First-principles data

Within PET-MAD-S 1.6 (machine-learned potential), WNb4Si5 (#166) is found to have an elastic tensor component C44 of 112.3 GPa, a ν (Hill average) of 0.331, a polycrystalline P-wave velocity of 5.670 km s⁻¹, a polycrystalline transverse sound velocity of 2.849 km s⁻¹ and a Debye temperature from elastic constants of 373.0 K.
CoMgO3 (#148) was studied in SevenNet-0 (machine-learned potential), where its elastic tensor component C44 equals 40.77 GPa, its ν (Hill average) equals 0.330, its polycrystalline P-wave velocity equals 6.346 km s⁻¹, its polycrystalline transverse sound velocity equals 3.196 km s⁻¹ and its Debye temperature from elastic constants equals 500.6 K.
ZnLi (#227) was studied in r2SCAN, where its elastic tensor component C44 equals 50.83 GPa, its ν (Hill average) equals 0.231, its polycrystalline P-wave velocity equals 4.517 km s⁻¹, its polycrystalline transverse sound velocity equals 2.670 km s⁻¹ and its Debye temperature from elastic constants equals 363.7 K.
RuTaN2 (#164) was studied in PET-OMat-S (machine-learned potential), where its elastic tensor component C44 equals 126.5 GPa, its ν (Hill average) equals 0.342, its polycrystalline P-wave velocity equals 5.772 km s⁻¹, its polycrystalline transverse sound velocity equals 2.830 km s⁻¹ and its Debye temperature from elastic constants equals 432.8 K.
Hg2STe (#160) was studied in PET-OMAD-S (machine-learned potential), where its elastic tensor component C44 equals 9.60 GPa, its ν (Hill average) equals 0.382, its polycrystalline P-wave velocity equals 2.820 km s⁻¹, its polycrystalline transverse sound velocity equals 1.232 km s⁻¹ and its Debye temperature from elastic constants equals 133.6 K.
Within PET-OMat-S (machine-learned potential), CdLa4OS6 (#186) is found to have an elastic tensor component C44 of 24.62 GPa, a ν (Hill average) of 0.318, a polycrystalline P-wave velocity of 4.429 km s⁻¹, a polycrystalline transverse sound velocity of 2.289 km s⁻¹ and a Debye temperature from elastic constants of 269.0 K.
Al2GaInN4 (#111) was studied in SevenNet-l3i5+D3(BJ) (machine-learned potential), where its elastic tensor component C44 equals 126.2 GPa.
Within PET-OMat-S (machine-learned potential), CrTi2C2N (#107) is found to have an elastic tensor component C44 of 132.5 GPa.
Within PET-OMat-S (machine-learned potential), AgRbCl2 (#123) is found to have an elastic tensor component C44 of 6.46 GPa.
Al4B4P5As3 (#156) was studied in MACE-MPA-0 (machine-learned potential), where its elastic tensor component C44 equals 36.08 GPa, its ν (Hill average) equals 0.318, its empirical Vickers hardness estimate equals 6.024 GPa, its polycrystalline P-wave velocity equals 6.777 km s⁻¹, its polycrystalline transverse sound velocity equals 3.501 km s⁻¹ and its Debye temperature from elastic constants equals 454.5 K.
Within MACE-MPA-0 (machine-learned potential), LiAsO3 (R-3c) is found to have an elastic tensor component C44 of 12.33 GPa, a ν (Hill average) of 0.287, a polycrystalline P-wave velocity of 3.803 km s⁻¹, a polycrystalline transverse sound velocity of 2.077 km s⁻¹ and a Debye temperature from elastic constants of 303.8 K.
Within PET-OMat-S (machine-learned potential), AlInSc3N5 (#160) is found to have an elastic tensor component C44 of 98.16 GPa, a ν (Hill average) of 0.255, a polycrystalline P-wave velocity of 8.222 km s⁻¹, a polycrystalline transverse sound velocity of 4.714 km s⁻¹ and a Debye temperature from elastic constants of 696.6 K.
hexagonal lanthana was studied in PET-OMat-S (machine-learned potential), where its elastic tensor component C44 equals 54.99 GPa, its ν (Hill average) equals 0.356, its polycrystalline P-wave velocity equals 4.979 km s⁻¹, its polycrystalline transverse sound velocity equals 2.355 km s⁻¹ and its Debye temperature from elastic constants equals 309.4 K. In the lab, it shows a Debye temperature of 433 K.
Within PET-OMAD-S+D3(BJ) (machine-learned potential), Zn3SeTe2 (P3m1) is found to have an elastic tensor component C44 of 20.14 GPa, a ν (Hill average) of 0.313, a polycrystalline P-wave velocity of 3.950 km s⁻¹, a polycrystalline transverse sound velocity of 2.061 km s⁻¹ and a Debye temperature from elastic constants of 234.2 K.
Within PET-OMAD-S (machine-learned potential), GaInSb2 (#156) is found to have an elastic tensor component C44 of 18.80 GPa, a ν (Hill average) of 0.291, an empirical Vickers hardness estimate of 3.206 GPa, a polycrystalline P-wave velocity of 3.578 km s⁻¹, a polycrystalline transverse sound velocity of 1.941 km s⁻¹ and a Debye temperature from elastic constants of 204.1 K.
Within PET-OMat-S (machine-learned potential), HfTi2CN2 (P3m1) is found to have an elastic tensor component C44 of 171.3 GPa, a ν (Hill average) of 0.234, a polycrystalline P-wave velocity of 7.561 km s⁻¹, a polycrystalline transverse sound velocity of 4.457 km s⁻¹ and a Debye temperature from elastic constants of 669.8 K.